Calculated properties

Q: What does AM05 give for tetragonal digallium pentatelluride (Ga2Te5) (I4/m) (shear strain of +1.12% between the [001] and [100] directions) (remark: doubtful)?
A: The harmonic mean of the directional hole effective masses is 0.304 m0.

Q: What does BEEF-vdW give for tetragonal Be4CsAs3 (P4/mmm)?
A: The harmonic mean of the directional hole effective masses is 0.269 m0.

Q: What does DFT-LDA give for orthorhombic PtPbO3 (Cmcm) (remark: doubtful: the gap is so narrow that the bands may be inverted)?
A: The harmonic mean of the directional hole effective masses is 0.760 m0.

Task: estimate the GLLB-SC result for 2H-SnS2 (P-3m1) (+3.6% shear strain between [1-100] and [11-20]) (remark: doubtful).
Answer: harmonic mean of the directional hole effective masses 0.631 m0

Q: What does DFT-LDA give for orthorhombic BiCuO2 (Pma2) (remark: doubtful)?
A: The harmonic mean of the directional hole effective masses is 0.645 m0.

Task: estimate the r2SCAN meta-GGA result for monoclinic C12H30I4N2 (C2/m) (at 3 gigapascals) (remark: doubtful).
Answer: harmonic mean of the directional hole effective masses 3.090 m0

Task: estimate the GAM result for triclinic C22H24S2 (P-1) (remark: doubtful).
Answer: harmonic mean of the directional hole effective masses 4.582 m0

Q: What does DFT-LDA give for cubic xenon (Xe) (Im-3m) (shear strain of +2.4% between the [001] and [110] directions) (remark: doubtful)?
A: The harmonic mean of the directional hole effective masses is 1.018 m0.